methylated amorphous SiO2 with 2.8 Si-CH3/nm² and 1.4 OH/nm² (model of SiOCH), trihydrido(trimethylamine)aluminium adsorbed on a full inhibitor layer of (dimethylamino)trimethylsilane (bound by SiMe3(NMe2) + H* → SiC3H9* + C2H7N; 0.7 per nm²), 1.45 nm² periodic slab model | rev-vdW-DF2//r2SCAN+rVV10 (remark: not checked against measurements; one patch of a glass that a learned potential made; the slab may have a lower form) | adsorption energy of the intact molecule, negative when bound -0.49 eV
TiN(111) + 1 ML O (next-layer N sites) + 1/3 ML H (on O), bis(ethylcyclopentadienyl)ruthenium adsorbed on a full inhibitor layer of trimethoxy(propyl)silane (bound by Si(nPr)(OMe)3 + H* → SiC5H13O2* + CH4O; 1.8 per nm²), less one molecule per cell,, 1.62 nm² periodic slab model | rev-vdW-DF2//r2SCAN+rVV10 (remark: not checked against measurements) | adsorption energy of the intact molecule, negative when bound -1.31 eV
non-crystalline HfO2 with 6.7 surface OH groups per square nanometer, tetrakis(dimethylamido)hafnium adsorbed on a full inhibitor layer of benzoic acid (bound by PhCOOH + OH* → C7H5O2* + H2O; 5.0 per nm²), 1.19 nm² periodic slab model | r2SCAN+rVV10 (remark: not checked against measurements; one patch of a glass that a learned potential made) | adsorption energy of the intact molecule, negative when bound -0.74 eV
clean W(110), (cyclopentadienyl)trimethoxohafnium adsorbed on a full inhibitor layer of aniline (bound by aniline → C6H6N* + ½ H2; 2.7 per nm²), less one molecule per cell,, 1.48 nm² periodic slab model | optB88-vdW//r2SCAN+rVV10 (remark: not checked against measurements) | adsorption energy of the intact molecule, negative when bound -0.92 eV